## YAlO3 in R3, neutral Al-on-Y antisite (site 1 of 2), 40-atom cell
DFT-PBE results
mean radial shift ⟨Δr⟩ of the defect's first neighbours (negative if inward): -0.199 Å
max. displacement of host atoms: 0.240 Å

## δ-tungsten mononitride, neutral W vacancy (V(W)), 36-atom cell
DFT-PBEsol results
mean radial shift ⟨Δr⟩ of the defect's first neighbours (negative if inward): 0.043 Å
max. displacement of host atoms: 0.145 Å

## GaAlN2 in Cm, neutral N vacancy (V(N)) (site 4 of 6), 36-atom cell
DFT (r2SCAN) results
mean radial shift ⟨Δr⟩ of the defect's first neighbours (negative if inward): -0.004 Å
max. displacement of host atoms: 0.114 Å

## Ga3Al3AsSb5 in P1, neutral As-on-Ga antisite (next to 1 As and 3 Sb), 24-atom cell
DFT (LDA) results
mean radial shift ⟨Δr⟩ of the defect's first neighbours (negative if inward): 0.119 Å
max. displacement of host atoms: 0.146 Å

## rutile magnesium difluoride in P42/mnm, neutral F vacancy (V(F)), under +1.5% of biaxial strain in the (001) plane, 24-atom cell
DFT-PBE results
mean radial shift ⟨Δr⟩ of the defect's first neighbours (negative if inward): 0.019 Å
max. displacement of host atoms: 0.035 Å

## Li6SbBi in R-3m, neutral Bi-on-Sb antisite defect (Bi(Sb)), under -0.5% of biaxial strain in the (0001) plane ({111} on the underlying cubic axes), 32-atom cell
DFT-PBEsol results
mean radial shift ⟨Δr⟩ of the defect's first neighbours (negative if inward): 0.027 Å
max. displacement of host atoms: 0.028 Å

## Hf2ZrTiN4 in C2/m, neutral Ti vacancy (V(Ti)), 32-atom cell
DFT (r2SCAN) results
mean radial shift ⟨Δr⟩ of the defect's first neighbours (negative if inward): 0.108 Å
max. displacement of host atoms: 0.114 Å

## InGa3N4 in Amm2, neutral N vacancy (V(N)) (next to 3 Ga and 1 In), under -0.5% of biaxial strain in the (010) plane ({110} on the underlying cubic axes), 32-atom cell
DFT-PBE results
mean radial shift ⟨Δr⟩ of the defect's first neighbours (negative if inward): -0.013 Å
max. displacement of host atoms: 0.414 Å

## W4S7Se in P3m1, neutral S vacancy (V(S)) (site 5 of 7), 48-atom cell
PBE+D3(BJ) results
mean radial shift ⟨Δr⟩ of the defect's first neighbours (negative if inward): -0.046 Å
max. displacement of host atoms: 0.050 Å

## GaAlNP in P3m1, neutral N-on-Ga antisite defect (N(Ga)), 36-atom cell
DFT-PBE results
mean radial shift ⟨Δr⟩ of the defect's first neighbours (negative if inward): 0.313 Å
max. displacement of host atoms: 0.525 Å

## TaNbC in P2/m, neutral C vacancy (V(C)) (next to 4 Nb and 2 Ta), 24-atom cell
DFT (LDA) results
mean radial shift ⟨Δr⟩ of the defect's first neighbours (negative if inward): 0.040 Å
max. displacement of host atoms: 0.079 Å

## InGaP2 in P3m1, neutral In-on-P antisite defect (In(P)) (next to 3 Ga and 1 In), 36-atom cell
DFT-PBEsol results
mean radial shift ⟨Δr⟩ of the defect's first neighbours (negative if inward): 0.181 Å
max. displacement of host atoms: 0.204 Å

## GeSi2C2Sn in P3m1, neutral Ge vacancy (V(Ge)) (site 1 of 2), 48-atom cell
DFT (r2SCAN) results
mean radial shift ⟨Δr⟩ of the defect's first neighbours (negative if inward): -0.432 Å
max. displacement of host atoms: 0.462 Å

## Ga2Al2BP5 in Cm, neutral Ga vacancy (site 1 of 2), 30-atom cell
DFT-PBE results
mean radial shift ⟨Δr⟩ of the defect's first neighbours (negative if inward): -0.241 Å
max. displacement of host atoms: 0.273 Å

## InGa3Se3S in P3m1, neutral Ga vacancy (V(Ga)) (site 1 of 3), 32-atom cell
PBE+D3(BJ) results
mean radial shift ⟨Δr⟩ of the defect's first neighbours (negative if inward): -0.588 Å
max. displacement of host atoms: 1.111 Å

## Ga2AlPSb2 in P3m1, neutral Sb vacancy (V(Sb)) (next to 4 Ga), 24-atom cell
DFT-PBE results
mean radial shift ⟨Δr⟩ of the defect's first neighbours (negative if inward): -0.206 Å
max. displacement of host atoms: 0.412 Å